Simulation summary

r2SCAN meta-GGA gives hexagonal Ca₂PdAl₃(10-10) surface [P6₃/mmc, hexagonal] (thickness t = 9.7 Å) an average DOS within approximately ±0.2 eV of the Fermi level of 0.467 states/eV per atom.
DFT (PBEsol) gives hexagonal Mg₂NiSi [P6₃/mmc, hexagonal] an average DOS within approximately ±0.2 eV of the Fermi level of 0.346 states/eV per atom.
HISS predicts that tetragonal Pd₂Cu(101) surface [I4/mmm, tetragonal] (thickness t = 13.2 Å) has an average DOS within approximately ±0.2 eV of the Fermi level of 0.407 states/eV per atom.
r2SCAN+rVV10 gives orthorhombic LaCo₂Zn₅(010) surface [Immm, orthorhombic] (thickness t = 3.6 Å) (remark: doubtful) an average DOS within approximately ±0.2 eV of the Fermi level of 0.684 states/eV per atom.
HSE03 gives the (001) surface of NbFeGe [Pnma] (10.5 Å film) an average DOS within approximately ±0.2 eV of the Fermi level of 0.440 states/eV per atom, a spin polarization near the Fermi level of -9.62 % and a maximum site-projected spin moment of 3.088 Bohr magnetons.
HSE03 gives a (001) film of Ni2AuCu8 (about 11 Å thick (on the ordered crystal's own axes), with Ag for the outermost Cu) an average DOS within approximately ±0.2 eV of the Fermi level of 0.294 states/eV per atom.
DFT (PBEsol) predicts that BaCa2Sn [Cmcm] has an average DOS within approximately ±0.2 eV of the Fermi level of 0.597 states/eV per atom, a Hill shear modulus of 12.68 GPa, an E_VRH of 32.19 GPa, a Poisson's ratio (Hill) of 0.269, a polycrystalline longitudinal sound velocity of 3.315 km s⁻¹ and a polycrystalline transverse sound velocity of 1.862 km s⁻¹.
WC gives tetragonal WRh(110) surface [P4/mmm, tetragonal] (thickness t = 5.8 Å) an average DOS within approximately ±0.2 eV of the Fermi level of 1.093 states/eV per atom.
rev-vdW-DF2 predicts that a 2D form of hexagonal ZrSe₂ [P-6m2, hexagonal] (5-layer-thick film) has an average DOS within approximately ±0.2 eV of the Fermi level of 0.328 states/eV per atom.
HSE06 hybrid DFT predicts that the (0001) surface of Ir3Cu2 [R-3m] (10.7 Å film) has an average DOS within approximately ±0.2 eV of the Fermi level of 1.138 states/eV per atom.
r2SCAN meta-GGA predicts that tetragonal Ti₂NbGe₂(100) surface [P4/mbm, tetragonal] (thickness t = 6.8 Å) has an average DOS within approximately ±0.2 eV of the Fermi level of 0.901 states/eV per atom.
r2SCAN meta-GGA predicts that tetragonal WCo₈ [I4/mmm, tetragonal] has an average DOS within approximately ±0.2 eV of the Fermi level of 1.083 states/eV per atom, a spin polarization near the Fermi level of -57.51 % and a maximum site-projected spin moment of 1.605 Bohr magnetons.